Compound, Space group, Case, Theory, Remark, Result
AuBaTeF, "P4/nmm, No. 129", -, r²SCAN and r²SCAN+rVV10, has imaginary modes, optical permittivity ε_opt 7.40; refractive index 2.72; birefringence 0.644; sub-bandgap reflectance 0.214; high-frequency polarizability α_∞ 15.5 Å³ per formula unit; highest infrared-active longitudinal optical mode frequency 315 1/cm
Cu2SiSe3, Cmc21, -, r²SCAN, -, volume per atom 20.7 Å^3/atom
GaNiAgF6, "P-31c, No. 163", -, r²SCAN+U, -, dν/dP of the highest-wavenumber mode 5.2 cm-1/GPa; −d ln ω_max/d ln V 0.51; minimum mode Grüneisen parameter for frequencies at or above 50 cm-1 -1.3; elastic bulk modulus 52 GPa
Bi2SmO4Cl, "P4/mmm, No. 123", p-type carriers, HSE06, -, (S²σ/τ)_max at T = 300 K 10 ×10¹⁰ W/(m K² s); (S²σ/τ)_max at T = 600 K 30 ×10¹⁰ W/(m K² s); (S²σ/τ)_max at T = 900 K 48 ×10¹⁰ W/(m K² s)
LiMnVO4, Cmcm, at 300 K, r²SCAN+U, -, median phonon MFP for thermal transport 22 nm; median group velocity of heat-carrying phonons 3.3 km s⁻¹; median relaxation time of heat-carrying phonons 5.8 ps
CuYBaTe2S, "Cmcm, No. 63", p-type carriers, r²SCAN+SOC, "The undoped crystal's own electrons and holes change the coefficient by 10 μV/K or more up to 10¹⁹ per cm³ at 900 K, and the second set's often at heavier doping and lower temperature too. Those values hang on the gap, and on giving electrons and holes the same relaxation time. r2SCAN usually makes a gap too narrow. HSE06 gives these bands a gap of 1.06 eV", Seebeck coefficient at 900 K and a carrier concentration of 1e+18 cm⁻³ 181 μV K⁻¹; Seebeck coefficient at 900 K and a carrier concentration of 1e+19 cm⁻³ 416 μV K⁻¹; Seebeck coefficient at 900 K and a carrier concentration of 1e+20 cm⁻³ 244 μV K⁻¹; Seebeck coefficient at 900 K and a carrier concentration of 1e+21 cm⁻³ 106 μV K⁻¹
Mg23Ba6, "Fm-3m, No. 225", -, r²SCAN, -, dν/dP of the highest-wavenumber mode 14.3 cm-1/GPa; −d ln ω_max/d ln V 1.47; minimum mode Grüneisen parameter for frequencies at or above 50 cm-1 0.8; elastic bulk modulus 26 GPa
La3NS3, "Pnma, No. 62", calculated at 300 K, r²SCAN, -, "v_median of heat carriers along the axis of smallest κ 1.3 km s⁻¹; median phonon lifetime (heat-carrying modes, minimum-κ direction) 12 ps"